DFT results

We ran r2SCAN+D4 on BiSbSTe2 (R3m) and found that its calculated band gap is 0.7 eV.

When an isolated sheet of CrSnTe3 is calculated with SCAN, the calculated band gap is 0.2 eV.

When the orthorhombic Br2CuLi(100) surface (#31) (slab thickness = 6.0 Å) is calculated with DFT (PBE), the calculated band gap is 2.4 eV.

When the monoclinic Ga2GeO7Si(010) surface (#8) (slab thickness = 8.2 Å) is calculated with HSE06@PBE, the calculated band gap is 4.6 eV.

When the corundum-type O3V2(0001) surface (#167) (slab thickness = 4.8 Å) is calculated with WC, the calculated band gap is 0.0 eV. In the lab, bulk O3V2 (monoclinic, C2/c) shows an optical gap of 0.66 eV (low-temperature insulating phase).

When monoclinic O6Si2Sn (#5) is calculated with r2SCANh, the calculated band gap is 4.8 eV.

When the WZ AsGa(11-20) surface (slab thickness = 6.0 Å) is calculated with PW91, the calculated band gap is 0.9 eV. Experimentally, bulk AsGa (phase not stated) has a band gap of 1.4 eV (cesiated surface).

When cristobalite O2Si (#92) is calculated with HSE06 hybrid DFT, the calculated band gap is 7.4 eV. When O2Si (amorphous, fused silica) is measured, the band gap is 9.0 eV (298 K).